Calculated properties

[LDA on r2SCAN+rVV10 geometries] free-standing (-111) slab of monoclinic (P21/c) ZrO₂ with 6 cation layers, with 2 H2O taken up on each face, doped with 1 Ge for Zr per 44 Å² cell, dopants in the middle layers (remark: not checked against measurements): ΔE_sol(Ge) (rutile GeO₂ in, monoclinic ZrO₂ out) = 1.061 eV per Ge